Simulation summary

When the (110) surface of CsKF2 (P4/mmm) (8.6 Å film) is calculated with WC (remark: doubtful: it includes the strain energy of another functional's geometry), the surface energy per unit area is 0.09 J m⁻².

When the (110) surface of NaAgO (F-43m) (6.0 Å film) is calculated with SevenNet-l3i5 (machine-learned potential), the surface energy per unit area is 0.40 J m⁻².

We ran LDA on the (11-20) surface of PtSeTe (P3m1) (9.8 Å film) (remark: doubtful: it includes the strain energy of another functional's geometry) and found that its surface energy per unit area is 1.10 J m⁻².

We ran WC on the (100) facet of D022 VNi₃ (3.5 Å thick film) (remark: doubtful: it includes the strain energy of another functional's geometry) and found that its surface energy per unit area is 3.25 J m⁻².

When the (001) facet of YInN₂ (I4₁/amd, #141) (9.3 Å thick film) is calculated with PBEsol, the surface energy per unit area is 1.12 J m⁻².

When the (110) facet of B2 CoFe (6.0 Å thick film) is calculated with PET-OMat-S (machine-learned potential), the surface energy per unit area is 2.34 J m⁻².

We ran PET-OMat-S (machine-learned potential) on the (112̄0) facet of CoAg (P6̄m2, #187) (6.7 Å thick film) and found that its surface energy per unit area is 0.95 J m⁻².

We ran optB86b-vdW on the (110) surface of rock-salt ScS (Fm-3m) (7.3 Å film) (remark: doubtful: it includes the strain energy of another functional's geometry) and found that its surface energy per unit area is 1.26 J m⁻².